Relaxed structures from a DFT study of one He atom on free-standing monolayer h-BN with a triangular 16-atom hole (ten B and six N) whose 12 rim atoms are replaced by O; the relaxed defect's two sides differ

They can include metastable forms, forms that only their symmetry keeps from distorting, and reference structures, such as a clean host or a free molecule. Many lattices were held, and may come from another functional. Learned potentials proposed many of the starting structures, and made any amorphous part.

A sheet (54 B, 1 He, 46 N and 12 O atoms), relaxed in r2SCAN+rVV10:
113
Lattice="19.9864 0 0 -9.9932 17.3087 0 0 0 14" pbc="T T F"
O 5.026 1.326 6.705
O 14.96 1.326 6.69
N 7.477 1.429 6.737
N 9.993 1.442 6.747
N 12.51 1.429 6.728
B 6.187 2.095 6.713
B 13.8 2.095 6.702
B 8.732 2.156 6.728
B 11.255 2.156 6.724
N 6.16 3.557 6.702
N 8.723 3.599 6.703
N 11.264 3.599 6.7
N 13.826 3.557 6.694
O -1.224 3.688 6.71
O 1.224 3.688 6.712
O 3.661 3.69 6.704
O 16.325 3.69 6.698
B -2.45 4.35 6.727
B 0 4.347 6.74
B 2.45 4.35 6.731
B 4.907 4.311 6.712
B 7.444 4.298 6.702
B 9.993 4.321 6.696
B 12.543 4.298 6.696
B 15.079 4.311 6.706
N 4.976 5.761 6.736
N 7.478 5.755 6.703
N 9.993 5.77 6.69
N 12.508 5.755 6.699
N 15.011 5.761 6.732
B 6.233 6.484 6.727
B 8.738 6.494 6.697
B 11.248 6.494 6.695
B 13.754 6.484 6.724
N 6.245 7.934 6.745
N 13.741 7.934 6.745
N 8.749 7.955 6.7
N 11.237 7.955 6.7
B 7.495 8.669 6.723
B 9.993 8.714 6.697
B 12.492 8.669 6.725
N 7.492 10.12 6.726
N 12.494 10.12 6.733
N 9.993 10.196 6.694
B 8.714 10.904 6.701
B 11.273 10.904 6.707
O 8.628 12.293 6.688
O 11.358 12.293 6.699
B -7.451 13.013 6.729
B 7.451 13.013 6.716
O -7.411 14.405 6.713
O 7.411 14.405 6.695
B -6.229 15.136 6.742
B 6.229 15.136 6.726
O -6.187 16.525 6.715
O 6.187 16.525 6.697
B -5.001 17.256 6.732
B 5.002 17.256 6.718
B 9.993 -0.001 6.791
N -2.479 5.79 6.777
N 0 5.79 6.8
N 2.479 5.79 6.781
B -3.736 6.497 6.774
B -1.241 6.514 6.815
B 1.242 6.514 6.816
B 3.736 6.497 6.777
N -3.745 7.937 6.813
N 3.745 7.937 6.811
B -4.996 8.655 6.792
B 4.996 8.655 6.788
N -4.992 10.097 6.814
N 4.992 10.097 6.807
B -6.234 10.825 6.776
B 3.743 10.816 6.849
B 6.235 10.825 6.768
N -6.218 12.267 6.779
N 6.218 12.267 6.769
B -4.973 12.977 6.817
B 4.973 12.977 6.808
N -4.979 14.414 6.8
N 4.979 14.414 6.791
B -3.731 15.127 6.817
B 3.732 15.127 6.81
N -3.739 16.561 6.78
N -1.247 16.584 6.814
N 1.247 16.584 6.81
N 3.74 16.561 6.772
B -2.498 17.296 6.778
B 2.499 17.296 6.771
N -1.246 7.949 6.86
N 1.246 7.949 6.86
B -2.498 8.66 6.855
B 0 8.667 6.879
B 2.498 8.66 6.852
N -2.496 10.099 6.882
N 0 10.103 6.906
N 2.496 10.099 6.877
B -3.742 10.816 6.856
B -1.248 10.819 6.904
B 1.248 10.819 6.901
N -3.733 12.255 6.861
N -1.244 12.258 6.909
N 1.244 12.258 6.906
N 3.733 12.255 6.855
B -2.487 12.976 6.882
B 0 12.98 6.904
B 2.488 12.976 6.877
N -2.486 14.414 6.862
N 0 14.421 6.883
N 2.487 14.414 6.858
B -1.244 15.142 6.857
B 1.245 15.142 6.854
He 9.897 17.197 7.312

A sheet (54 B, 1 He, 46 N and 12 O atoms), relaxed in r2SCAN+rVV10:
113
Lattice="19.9864 0 0 -9.9932 17.3087 0 0 0 14" pbc="T T F"
B 9.993 -0.001 6.938
O 5.026 1.326 6.857
O 14.96 1.326 6.871
N 7.477 1.429 6.888
N 9.993 1.442 6.904
N 12.51 1.429 6.898
B 6.187 2.095 6.868
B 13.8 2.095 6.878
B 8.732 2.156 6.887
B 11.255 2.156 6.891
N 6.16 3.557 6.864
N 8.723 3.599 6.869
N 11.264 3.599 6.872
N 13.826 3.557 6.869
O -1.224 3.687 6.873
O 1.225 3.687 6.873
O 3.662 3.689 6.866
O 16.325 3.689 6.867
B -2.45 4.349 6.886
B 0 4.346 6.893
B 2.45 4.349 6.886
B 4.907 4.31 6.872
B 7.444 4.298 6.867
B 9.993 4.321 6.867
B 12.543 4.298 6.869
B 15.079 4.31 6.873
N -2.479 5.79 6.92
N 0 5.79 6.935
N 2.479 5.79 6.921
N 4.976 5.761 6.89
N 7.479 5.755 6.869
N 9.993 5.77 6.863
N 12.508 5.755 6.869
N 15.011 5.761 6.889
B -3.736 6.497 6.918
B -1.241 6.514 6.946
B 1.242 6.514 6.946
B 3.736 6.497 6.919
B 6.233 6.484 6.886
B 8.739 6.494 6.866
B 11.248 6.494 6.866
B 13.754 6.484 6.884
N -3.745 7.937 6.944
N 3.745 7.937 6.947
N 6.246 7.933 6.901
N 13.741 7.933 6.896
N 8.749 7.955 6.869
N 11.237 7.955 6.867
B -4.995 8.655 6.927
B 4.996 8.655 6.934
B 7.495 8.669 6.887
B 9.993 8.714 6.866
B 12.492 8.669 6.882
N -4.992 10.097 6.941
N 7.492 10.12 6.892
N 12.494 10.12 6.884
N 9.993 10.196 6.864
B -6.234 10.825 6.912
B 6.235 10.825 6.925
B 8.714 10.904 6.873
B 11.273 10.904 6.866
N -6.218 12.267 6.911
N 6.219 12.267 6.928
O 8.629 12.293 6.868
O 11.358 12.293 6.855
B -7.451 13.013 6.874
B -4.973 12.977 6.939
B 7.452 13.013 6.891
O -7.412 14.405 6.858
N -4.979 14.414 6.926
N 4.98 14.414 6.947
O 7.412 14.405 6.878
B -6.229 15.136 6.88
B -3.731 15.127 6.942
B 6.23 15.136 6.901
O -6.187 16.526 6.859
O 6.188 16.526 6.879
N -3.739 16.561 6.915
N -1.247 16.583 6.95
N 3.74 16.561 6.933
B -5.002 17.256 6.876
B -2.498 17.296 6.918
B 2.499 17.296 6.93
B 5.002 17.256 6.894
N -1.246 7.949 6.978
N 1.246 7.949 6.979
B -2.497 8.66 6.974
B 0 8.667 6.994
B 2.497 8.66 6.977
N -2.495 10.098 6.993
N 0 10.103 7.016
N 2.496 10.099 6.999
N 4.992 10.097 6.951
B -3.742 10.816 6.972
B -1.248 10.819 7.012
B 1.248 10.819 7.016
B 3.742 10.816 6.982
N -3.733 12.255 6.975
N -1.244 12.257 7.018
N 1.244 12.257 7.023
N 3.733 12.255 6.99
B -2.487 12.975 6.993
B 0 12.98 7.018
B 2.488 12.975 7.006
B 4.973 12.977 6.958
N -2.486 14.414 6.979
N 0 14.421 7.003
N 2.487 14.414 6.993
B -1.244 15.142 6.98
B 1.245 15.142 6.987
B 3.732 15.127 6.96
N 1.247 16.584 6.956
He 9.823 17.204 7.145
